- YGa₃Te₆ (112̄1) (space group P3̄1c): r2SCAN+rVV10 surface energy per unit area 0.4 J/m^2
- Hg₂CdZnTe₄ (001) (space group I4̄2m): r2SCAN+rVV10 surface energy per unit area 0.3 J/m^2
- Ba₁₂V₄O₁₉ (111̄) (space group C2/m): r²SCAN surface energy per unit area 0.6 J/m^2
- HfFeCo (301) (space group Imma): r²SCAN surface energy per unit area 2.7 J/m^2
- hexagonal Ni₃N (0001), no spin: r²SCAN surface energy per unit area 2.0 J/m^2
- Mo₉Zn₇Al₂₀ (100) (space group C2/m): r²SCAN surface energy per unit area 1.7 J/m^2
- NaAgBeSiS₄ (101) (space group I4̄): r²SCAN surface energy per unit area 0.4 J/m^2
- HgCdNb₂O₇ (013) (space group Ima2): r²SCAN surface energy per unit area 1.0 J/m^2
- Ac₃Mg₃Ni₂Zn (112̄1) (space group P6̄2m), no spin: PBEsol surface energy per unit area 0.9 J/m^2
- Ca₉Ge₂S₈ (001) (space group P2): r²SCAN surface energy per unit area 0.5 J/m^2
- Ca2BCN (space group Cmcm), (100) surface: r²SCAN surface energy per unit area 0.8 J/m^2
- Heusler Fe₂VAl (210), no spin: r²SCAN surface energy per unit area 3.6 J/m^2
- HfFeSi₂ (100) (space group Pbam): r²SCAN surface energy per unit area 2.0 J/m^2
- BaHgSe₂ (112) (space group Pnma): r2SCAN+rVV10 surface energy per unit area 0.6 J/m^2
- Ca₅Ga₁₉Si (312) (space group I4): r²SCAN surface energy per unit area 0.6 J/m^2
- Na₂ThP₂ (0001) (space group P3̄m1): r²SCAN surface energy per unit area 0.2 J/m^2
- Ir5Ge3 (space group I4/mcm), (101) surface: r²SCAN surface energy per unit area 0.4 J/m^2
- CaCu₄Zn₅In₂ (212) (space group P4/mbm): r²SCAN surface energy per unit area 1.1 J/m^2
- Li₃Pd₄Sc₃Te₁₄ (0001) (space group P3m1): r2SCAN+rVV10 surface energy per unit area 0.2 J/m^2
- tetragonal Fe₂B (101): r²SCAN surface energy per unit area 2.6 J/m^2
- ReIrSi₂ (102̄) (space group P2₁): r²SCAN surface energy per unit area 2.1 J/m^2
- TaW₂B₂ (100) (space group P4/mbm): r²SCAN surface energy per unit area 3.0 J/m^2
- Sc₅Os₄In (100) (space group P4/m): r²SCAN surface energy per unit area 1.8 J/m^2
- Ba₃GeI₂ (131) (space group C2/m): r²SCAN surface energy per unit area 0.3 J/m^2